Computed values

formula, system, functional, remark, length of the new silicon–fluorine bond in the reaction product [angstrom], length of the new oxygen–hydrogen bond in the reaction product [angstrom]
amorphous SiO2 with 1.4 free OH per nm², "etch step (*O)3Si(OH) + HF(g) + H2O(g) → (*O)2SiF(OH) + *OH + H2O(g) (HF breaking the Si-O back bond, with H2O as the proton's relay), at the Si that starts bonded to O at 1.62, O at 1.63, O at 1.65 and O at 1.66 Å, whose 1.66 Å bond breaks, 1.45 nm² cell", r²SCAN+rVV10, "one patch of a glass that a learned potential made; one site of one small amorphous model; other bonds change too; the surface is metastable, as it has a lower form", 1.59, 0.96